When unstrained Se (trigonal, P3121) is measured, the hole mass is 1.4 m_e (density-of-states).
Q: What does r2SCAN+D3(BJ) give for Se (P3121) (-2% uniaxial strain along [11-20]) (remark: doubtful: it relaxed to a cell whose proportions differ from the given one's by over 8%)?
A: The hole effective mass (harmonic mean over directions) is 0.362 m0, the energy relative to the unstrained structure is 0.575 meV/atom and the uniaxial stress (tension positive) is -0.255 GPa.

Task: estimate the BLYP result for Zr<sub>3</sub>Si<sub>3</sub>N<sub>8</sub> (R-3m, rhombohedral).
Answer: hole effective mass (harmonic mean over directions) 0.661 m0

Task: estimate the r2SCAN+D4 result for willemite-II Si<sub>3</sub>N<sub>4</sub> (I-43d, cubic) (remark: doubtful).
Answer: hole effective mass (harmonic mean over directions) 1.321 m0

Task: estimate the GGA-PBEsol result for Hf<sub>2</sub>SrBaO<sub>6</sub> (P4/mmm, tetragonal) (remark: doubtful).
Answer: hole effective mass (harmonic mean over directions) 1.191 m0

Q: What does GGA-PBEsol give for YLaMgO<sub>4</sub> (I4mm, tetragonal) (remark: doubtful)?
A: The hole effective mass (harmonic mean over directions) is 1.562 m0.

Q: What does PBEsol+SOC give for La2PbHfO6 (R-3) (at 3 GPa)?
A: The hole effective mass (harmonic mean over directions) is 0.857 m0.

Q: What does PBE+D3 give for MgZnSi2N4 (P21) (-0.8% uniaxial strain along [100]) (remark: doubtful)?
A: The hole effective mass (harmonic mean over directions) is 1.283 m0.

Task: estimate the GGA-PBEsol result for FeBiLaScO<sub>6</sub> (R3, rhombohedral) (+1.6% isotropic strain within the (0001) plane) (remark: doubtful).
Answer: hole effective mass (harmonic mean over directions) 5.896 m0

Task: estimate the optB88-vdW result for Pb3HfTi2O9 (Cmmm) (at 2 GPa) (remark: doubtful).
Answer: hole effective mass (harmonic mean over directions) 0.474 m0

Q: What does r²SCAN give for ZrAl<sub>2</sub>SrO<sub>6</sub> (R32, rhombohedral) (remark: doubtful)?
A: The hole effective mass (harmonic mean over directions) is 1.914 m0.

Q: What does GGA-PBEsol give for Zn3CdSn2O8 (Pm) (-3.6% uniaxial strain along [001], other dimensions held) (remark: doubtful)?
A: The hole effective mass (harmonic mean over directions) is 1.543 m0 and the energy relative to the unstrained structure is 8.861 meV/atom.

Q: What does LDA give for GaAlS3 (R32)?
A: The hole effective mass (harmonic mean over directions) is 0.575 m0.

Task: estimate the GGA-PBEsol result for a freestanding sheet of ordered Bi<sub>2</sub>S<sub>1.5</sub>Te<sub>1.5</sub> (uniaxially strained in-plane by +3%, normal to a shortest lattice vector).
Answer: hole effective mass (harmonic mean over directions) 0.641 m0, energy relative to the unstrained structure 4.152 meV/atom and uniaxial stress as force per unit width (positive for tension) 1.593 N/m

Q: What does LDA give for Mg3SbH3 (Pm-3m)?
A: The hole effective mass (harmonic mean over directions) is 0.570 m0.

Task: estimate the GGA-PBEsol result for CsLiSnN2 (P-4m2) (remark: doubtful).
Answer: hole effective mass (harmonic mean over directions) 1.510 m0

Task: estimate the revTPSS result for Hf<sub>2</sub>SnPbO<sub>6</sub> (P4/mmm, tetragonal).
Answer: hole effective mass (harmonic mean over directions) 0.420 m0

Task: estimate the GFN1-xTB (tight binding) result for ordered Mo<sub>0.75</sub>W<sub>0.25</sub>Se<sub>2</sub> (Pmm2, orthorhombic).
Answer: hole effective mass (harmonic mean over directions) 0.970 m0

Q: What does GGA-PBE give for cubic AlAs?
A: The hole effective mass (harmonic mean over directions) is 0.227 m0.

Experimentally, unstrained SiC (alpha, wurtzite, P63mc) has a hole mass of 1 m_e (300 K).
Q: What does GFN1-xTB (tight binding) give for 33R-SiC (ε = -3% along [1-100], all other strain components zero)?
A: The hole effective mass (harmonic mean over directions) is 1.036 m0.

Q: What does r²SCAN give for Sn2HfGeAs4 (Cm)?
A: The hole effective mass (harmonic mean over directions) is 0.696 m0.

Q: What does GGA-PBE give for GeSiO4 (P21/c) (+2% uniaxial strain along [001], other dimensions held)?
A: The hole effective mass (harmonic mean over directions) is 1.366 m0, the energy relative to the unstrained structure is 4.081 meV/atom and the uniaxial stress (tension positive) is 7.862 GPa.

Task: estimate the GGA-PBE result for ScInSi2O7 (C2) (+1.5% shear strain between [010] and [001]).
Answer: hole effective mass (harmonic mean over directions) 2.507 m0

Task: estimate the r2SCAN+D3(BJ) result for SnAl<sub>2</sub>Zn<sub>3</sub>O<sub>8</sub> (Cm, monoclinic) (same cell size and shape as Cd<sub>3</sub>Al<sub>2</sub>SnO<sub>8</sub>) (remark: doubtful).
Answer: hole effective mass (harmonic mean over directions) 2.522 m0

Task: estimate the GGA-PBE result for a freestanding sheet of InSe (ε<sub>biax</sub> = +1.5% in plane).
Answer: hole effective mass (harmonic mean over directions) 3.147 m0, energy relative to the unstrained structure 2.448 meV/atom and average in-plane stress (tensile positive) 0.911 N/m